{"formula": "PtV2Te6 (platinum vanadium telluride)", "sg": "#12", "case": "2D sheet, 1 layer", "xc": "rVV10", "magnetization M [Bohr magnetons per atom]": 0.29}